DFT (r2SCAN) predicts that the (010) surface of Hf3Zr6N [Cmc21] (8.4 Å film) has a calculated energy gap of 0.00 eV.
r²SCAN+SOC gives Pt₄AuCu [P4/mmm, tetragonal] a mean density of states in a window of roughly ±0.4 eV centred on EF of 0.941 states/eV per atom.
DFT (LDA) predicts that a Ge atom occupying an Al lattice site in In₂AlPSb₂ [I4̄m2, tetragonal] (1 of 5 replaced) has a calculated gap between the highest occupied and lowest unoccupied levels of 0.000 eV.
DFT (r2SCAN) predicts that ordered In₀.₈Ga₀.₂As [I4̄, tetragonal] has a mean atomic volume of 27.2 Å^3/atom.
DFT (r2SCAN) predicts that neutral antisite Mg on the Zn sublattice (site 1 of 2) in MgCdZn₆O₈ [P3m1, trigonal] (periodic cell with 32 atoms) has a calculated widest DOS gap near the Fermi level EF of 1.361 eV and a calculated gap between the highest occupied and lowest unoccupied levels of 1.361 eV.
DFT-PBEsol predicts that LaBi₂Sn₃O₆Br₃ [Cm, monoclinic] has an electron effective mass of 0.53 m_0.
DFT (LDA) gives a (100)-oriented film of HfTi₂Al₂ (thickness: approx. 7 Å, indexing: ordered cell, substitution: Mg for outermost Al) (remark: doubtful) a vacuum work function of 3.89 eV.
DFT (r2SCAN) predicts that Ir substituting for Al (11-fold site) in Pt2Al3 [P-3m1] (1 in 27) has a mean density of states in a window of roughly ±0.4 eV centred on EF of 0.242 states/eV per atom.
MACE-MPA-0 (machine-learned potential) gives Ge₅S₂SeTe₂ [Cm, monoclinic] a formation enthalpy of -0.16 eV per atom.
DFT (r2SCAN) gives Zr₄BN₂ [P2₁/m, monoclinic] a lattice parameter along the a axis of 3.324 Å, a lattice parameter b of 11.19 Å and a c-axis length of 5.621 Å.
DFT-PBEsol gives neutral antisite As on the P sublattice (site 3 of 4) in InGa₇P₇As [Cm, monoclinic] (32 atoms per supercell, pure elements as reference) an E_f of 0.21 eV.
PBE0-1/3 gives MnPtS₄ [P2/m, monoclinic] a highest spin magnetic moment among all atomic sites of 3.640 μ_B.
DFT (r2SCAN) predicts that Ba₂Y₂LiCuSe₆ [Pm, monoclinic] has a polycrystalline transverse sound velocity of 2.330 km s⁻¹ and a ΘD (elastic) of 254.9 K.
DFT-PBEsol predicts that a neutral Cd vacancy defect (site 5 of 8) in Cd₄SSe₂Te [R3m, rhombohedral] (periodic cell with 48 atoms) has a calculated widest DOS gap near the Fermi level EF of 0.284 eV and a calculated gap between the highest occupied and lowest unoccupied levels of 0.000 eV.
WC gives ScRhNiZn [F4̄3m, cubic] a mean density of states in a window of roughly ±0.4 eV centred on EF of 0.480 states/eV per atom.
DFT (LDA) gives Ti₅IrGa₂(100) surface [I4/mmm, tetragonal] (11.3 Å slab) a mean density of states in a window of roughly ±0.2 eV centred on EF of 1.118 states/eV per atom.
DFT (r2SCAN) gives a neutral S vacancy defect in CsVS₂O₈ [P3̄, trigonal] (periodic cell with 36 atoms) (remark: doubtful: the moment doesn't fit the electron count, so bands are partly filled on this k-mesh) a calculated widest DOS gap near the Fermi level EF of 1.299 eV and a calculated gap between the highest occupied and lowest unoccupied levels of 0.000 eV.
DFT (r2SCAN) gives Tl₂VClF₅ [I4mm, tetragonal] a mean atomic volume of 18.7 Å^3/atom.
r²SCAN-L gives a Sb atom occupying an Y lattice site in YB₆ [Pm3̄m, cubic] (1 of 8 replaced) (remark: doubtful: it includes the strain energy of another functional's geometry) a substitution energy E_sub of 6.84 eV.
hybrid DFT (HSE06) gives ZnCd₄S₄Se [P1, triclinic] a mixing enthalpy with respect to I4̄ Cd₅S₄Se and I4̄ Zn₅S₄Se of 4.700 meV/atom.
vdW-DF3-opt2 predicts that a (100)-oriented film of BaZrN₂ (roughly 10 Å in thickness, outermost Ba sites occupied by Ca) has a conduction band minimum below the vacuum level of 2.29 eV.
Stillinger-Weber (force field) predicts that Cd₄Hg₄Se₂TeS₅ [Cm, monoclinic] has a Hill shear modulus of 27.70 GPa, a Young's modulus E in the Hill approximation of 71.60 GPa, a highest Γ-point phonon frequency of the simulation cell of 357.6 cm⁻¹, a mixing enthalpy with respect to P3m1 Cd₂Hg₂SeTe₃ and P3m1 Cd₂Hg₂SeS₃ of 5.994 meV/atom, a Poisson's ratio (Voigt–Reuss–Hill average) of 0.292 and a longitudinal wave velocity of the polycrystalline aggregate of 3.782 km s⁻¹.
LDA (VWN) gives Pd₄Te [P4̄2₁c, tetragonal] a mean density of states in a window of roughly ±0.2 eV centred on EF of 0.421 states/eV per atom.
AM05 gives Sn substituting for Nb (site 2 of 5) in TiNb5Al2C4 [P3m1] (1 in 20) (remark: doubtful: it includes the strain energy of another functional's geometry) a substitution energy E_sub of 3.89 eV.